Calculated properties

Ag$_{2}$CuGeTe$_{4}$ (space group I$\bar{4}$) by r2SCAN+rVV10 => states at the Fermi level 0.59 per eV per atom
Mg-Zr-Rh compound Mg$_{3}$ZrRh$_{3}$ (space group Cmmm) by r2SCAN meta-GGA => states at the Fermi level 0.33 per eV per atom
Ba-Au-Sn compound BaAu$_{2}$Sn$_{2}$ (space group P4/nmm) by r2SCAN meta-GGA => states at the Fermi level 0.43 per eV per atom
Ba-Pt-Ga compound BaPtGa$_{3}$ (space group I4mm) by r2SCAN meta-GGA => states at the Fermi level 0.46 per eV per atom